First-principles data

formula, space group, system, functional, density of states within about 0.4 eV of the Fermi level [states/eV per atom]
Co2PdRuSi8, P4/mmm, at 8 GPa, LAK, 0.277
RuCo2NiSi8, R3m, -1% uniaxial strain along [0001], PBEsol, 0.326